Crystal; Case; Method; Remark; Result
single sulfur atom in place of N in the top plane of the TiN (100) surface; S moves off-site on relaxation; RPBE on rescaled rev-vdW-DF2 geometries; the same calculation in rev-vdW-DF2 missed its lab check on pure metals; "substitution energy (S taken from gaseous H2S minus H2, N returned to gaseous NH3 minus 3/2 H2) -1.20 eV; energy of the impurity at this site relative to the same kind of site 4.3 Å deep (negative means more stable here) -3.65 eV"
As_Ti in C49-TiSi2(021) (Si termination, site depth 4.2 Å); axes labelled so that a < c < b; rev-vdW-DF2; "this method missed its lab check on pure metals; the real surface would probably be partly covered by its own adatoms"; ΔE_sub (As from AsH3(g) − 3/2 H2(g), Ti to Ti(s)) 3.77 eV
Zn in place of one Ni atom 1.7 Å below the ferromagnetic Ni(100) surface; -; BEEF-vdW on rescaled rev-vdW-DF2 geometries; the same calculation in rev-vdW-DF2 missed its lab check on pure metals; "incorporation energy of Zn in place of Ni with respect to crystalline Zn and ferromagnetic crystalline Ni -0.38 eV; energy of the impurity at this site relative to the same kind of site 5.2 Å deep (negative means more stable here) 0.06 eV"
single zirconium atom substituted into the ruthenium lattice 0.3 Å beneath the (10-11) face; -; BEEF-vdW on rescaled rev-vdW-DF2 geometries; the same calculation in rev-vdW-DF2 missed its lab check on pure metals; "substitution energy of Zr for Ru relative to bulk Zr and bulk Ru -1.37 eV; energy of the impurity at this site relative to the same kind of site 4.4 Å deep (negative means more stable here) -0.87 eV"
substitutional gallium on an molybdenum site in a-Mo2C; average over sites; RPBE on r²SCAN geometries; "not checked against measurements; a learned potential made the glass"; substitution energy with bulk Ga and bulk Mo as reference states 0.47 eV
Be on Ti's site in amorphous TiB2; mean over sites; PBEsol on r²SCAN geometries; "not checked against measurements; a learned potential made the glass"; substitution energy with bulk Be and bulk Ti as reference states 2.47 eV
substitutional antimony on an tungsten site in a-W39Si23N38; average over sites; RPBE on r²SCAN geometries; "not checked against measurements; a learned potential made the glass"; substitution energy with bulk Sb and bulk W as reference states 1.72 eV
substitutional boron on an tungsten site in a-Ni55W45; average over sites; DFT-r2SCAN; "not checked against measurements; a learned potential made the glass; only 1 site gave a value"; substitution energy with bulk B and bulk W as reference states 0.92 eV